Within transition-state theory on rev-vdW-DF2//r2SCAN+rVV10 (no better than guessing on published processes), the initial uptake of Mo(CO)6 after the inhibitor pyridine (100 Pa; a full layer wherever it stays) on clean (110) surface of molybdenum in comparison with amorphous SiO$_2$ bearing 4.1 OH per square nanometer (P$_{prec}$ = 10 Pa) (remark: this method missed its lab check on sticking probabilities; first steps on ideal surfaces, not a film's selectivity; one patch of a glass that a learned potential made; the slab has a lower form; this approach missed its lab check on selectivity; uptake on Mo(110) is rough) is found to have a log10 of the uptake selectivity for Mo(110) over SiO$_2$ (ratio of rates) at 150 °C of -31.9, a log10 of the uptake selectivity for Mo(110) over SiO$_2$ (ratio of rates) at 250 °C of -26.4 and a log10 of the uptake selectivity for Mo(110) over SiO$_2$ (ratio of rates) at 350 °C of -22.6.